DFT results

- ZrAuAl (P63/mmc), under uniaxial strain of +1.5% in the [11-20] direction: hybrid DFT (HSE06) calculated energy band gap 0.0 eV
- AgAlSTe (I212121): GW (G₀W₀@PBEsol) calculated energy band gap 1.8 eV
- ZrPtGa (P63/mmc), +1.5% uniaxial strain along [11-20]: SOGGA calculated energy band gap 0.0 eV
- SrHOI (P63mc), at 3 gigapascals: hybrid DFT (HSE06) calculated energy band gap 4.9 eV
- Be3ZnSeTe3 (Pm), (100) in-plane biaxial strain of +2%, no out-of-plane cell relaxation: hybrid DFT (HSE06) calculated energy band gap 2.4 eV
- BiSbTe5 (Cm), under uniaxial strain of -1% in the [010] direction: r2SCAN+rVV10+SOC calculated energy band gap 0.3 eV
- Mg3HgSe2Te2 (P3m1), in the Cd3HgSe2Te2 lattice: HSE12 calculated energy band gap 1.6 eV
- MgLa3N (Pm-3m), on the lattice of MgY3N: hybrid DFT (HSE06) calculated energy band gap 0.0 eV
- GaAl2As3 (I-4m2), under uniaxial strain of +2% in the [001] direction: optPBE-vdW calculated energy band gap 1.0 eV
- Ag3Mg2BiO6 (C2/m), on the lattice of Na3Mg2BiO6: hybrid DFT (HSE06) (remark: doubtful) calculated energy band gap 1.0 eV
- NaCdP (P4/nmm): LC-ωPBE calculated energy band gap 5.6 eV
- InAl5P6 (R3), in the InGa5P6 lattice: DFT (PBEsol) calculated energy band gap 1.8 eV
- Mg3ZnO4 (Pm-3m), ε = -4.5% along [111], all other strain components zero: QSGW calculated energy band gap 6.5 eV
- MgCd2Te3 (Cmc21), under uniaxial strain of -1.5% in the [001] direction: hybrid DFT (HSE06) calculated energy band gap 2.2 eV
- Hg3Mn3Se4Te2 (P3m1): hybrid DFT (HSE06) (remark: not the ground state) calculated energy band gap 0.0 eV
- KCaI2Br (P1): DFT (PBEsol) calculated energy band gap 4.1 eV